Simulation summary

[hybrid DFT (HSE06)] 4H-SiC (P63mc), Fe on Si's site, 4H polytype, charge -1, spin 5/2, on the hexagonal site of Si, about C3v symmetry, nucleus: C with 4 Si at 1.87 to 1.89 Å, 4.77 Å from the atom with the most spin, mean of 6 alike: isotropic ¹³C hyperfine coupling constant = 1.73 MHz, anisotropic ¹³C HFC A_aniso (A∥ = A_iso + 2A_aniso) = 0.47 MHz, net spin within the atom's Voronoi cell = 0.014 electrons, s contribution to the site's PAW-sphere spin magnetisation = 0.002 electrons, p-projected spin magnetization within the atom's PAW sphere = 0.008 electrons
[r²SCAN on HSE06 geometries] C (Fd-3m, cubic), pair made of an interstitial hydrogen atom and a carbon self-interstitial, charge 0, spin 1/2, about Cs symmetry, nucleus: C with 4 C at 1.41 to 1.58 Å, 1.41 Å from the atom with the most spin (remark: in a test radical the isotropic part was over 25% off the all-electron value): isotropic ¹³C hyperfine coupling constant = -27.0 MHz, anisotropic ¹³C HFC A_aniso (A∥ = A_iso + 2A_aniso) = -1.35 MHz